Simulation summary

A tin-for-antimony substitution (SnSb) in tetradymite-type Sb<sub>2</sub>Te<sub>2</sub>Se (R-3m) (at the defect's most favorable μ limit) was studied in r2SCAN+rVV10 with HSE06 band edges, where its formation energy with Fermi level in mid gap equals -0.06 eV.
monoclinic CaSb<sub>2</sub>O<sub>4</sub> (C2/m) was studied in r2SCAN+rVV10, where its formation energy equals -2.1 eV per atom.
Within r2SCAN with HSE06 band edges, a vacant oxygen site (VO) in rhombohedral HfBi<sub>2</sub>CaO<sub>6</sub> (R3) (at (0.03, 0.75, 0.61) on the 9b Wyckoff position) (remark: further charges may be stable) is found to have a zero phonon line (hole capture at charge 0) of 2.46 eV, a relaxation energy (hole capture at charge 0) of 0.83 eV, a mean phonon energy (hole capture at charge 0) of 41 meV, a lower bound on the Huang Rhys factor (hole capture at charge 0) of 20.0, a classical barrier to nonradiative capture (hole capture at charge 0) of 0.80 eV and an emission peak if radiative (hole capture at charge 0) of 1.63 eV.
Within DFT (r2SCAN), a neutral vacant palladium site (VPd) in tetragonal PdCaBN (P4/nmm) (Pd-rich) is found to have a unrelaxed formation energy of 2.14 eV and a change of net moment of 0.0 μB.
The (0001) surface of Sr2Ni3CuSi2 (P3m1) (ending in Sr over Ni and, on the other side, ending in Cu over Si) was studied in DFT (r2SCAN), where its mean surface energy equals 1.00 J/m² and its mean tensile surface stress averaged over directions equals 0.4 N/m.
Within r2SCAN+rVV10, a random alloy of Pt0.743Po0.257S2 (P-3m1) is found to have a volume of 21 Å³ per atom.
Within r2SCAN with HSE06 band edges, a fluorine-for-tellurium substitution (FTe) in monoclinic HfCu<sub>2</sub>Te<sub>2</sub>Se (C2/m) (Wyckoff position 4i (0.42, 0, 0.63), at the chemical potential limit that most favours the defect) is found to have a formation energy with Fermi level at valence band top (charge +1) of 1.48 eV and a formation energy with Fermi level at valence band top (charge 0) of 2.30 eV.
Within r2SCAN with HSE06 band edges, a nitrogen-for-sulfur substitution (NS) in tetragonal BeCu<sub>2</sub>SiS<sub>4</sub> (I-42m) (at the defect's most favorable μ limit) is found to have a formation energy with Fermi level in mid gap of 1.61 eV.
A (10-11) slab of rhombohedral Al<sub>3</sub>Ba<sub>3</sub>P<sub>5</sub> (R-3c) (Al-terminated, with Al and P beneath) was studied in r2SCAN+rVV10, where its filled surface states above valence top equals 0.22 eV, its empty surface states below conduction bottom equals 0.23 eV and its tensile surface stress averaged over directions equals 0.3 N/m.
Within r2SCAN+rVV10 with HSE06 band edges, C on Bi's site in Ca6Bi2AsP (P21/c) is found to have an emission width at 300 K (hole capture at charge -1) of 0.34 eV.
The (001) surface of Pd5GaP (P4/mmm) (ending in PdGa over 2 Pd) was studied in DFT (r2SCAN), where its work function equals 4.4 eV.
Within r2SCAN+U, a substitutionally disordered alloy of LaTi<sub>0.75</sub>Y<sub>0.25</sub>O<sub>3</sub> (Pnma) is found to have a formation energy of -3.6 eV per atom.